With r²SCAN molecular dynamics, we obtain for the oxygen recoil atom in IGZO (layered Ga/Zn-ordered structure (b < a < c), PKA bonded to 3 In and 1 Zn, 182-atom supercell at 0 K, recoil about 3° off [100], 60° from aiming at a bonded neighbour, passing 0.9 Å from the In atom 3.9 Å ahead, one trajectory after a 14.3 eV recoil) a distance between the initial and final positions of the primary knock-on atom (PKA) of 4.0 Å.